Al₂S₄Sr (023) surface in Cccm, No. 66, terminated by AlS over S, from the bulk band edges; DFT-r2SCAN; electron affinity (EA): 2.18 eV
CaLa₂Se₃ (10-10) surface in P-3m1, No. 164, terminated by a half-occupied layer of CaSe over LaSe; r2SCAN+rVV10; work function φ: 3.28 eV
Rb2KHoF6 in P21/c, neutral K vacancy, K-rich; DFT-r2SCAN; unrelaxed E_form: 7.74 eV
ordered Hg₀.₂₅Cd₀.₇₅Te (110) surface in P-43m, No. 215, terminated by Cd₂Te₂ over HgCdTe₂, from the bulk band edges; r2SCAN+rVV10; electron affinity (EA): 4.65 eV